{"formula": "dinickel silicide (001)/cadmium diphosphide (100) junction", "xc": "r2SCAN+rVV10", "d_min (film–substrate) [Å]": 2.17, "interface dipole Δ [eV]": 0.528}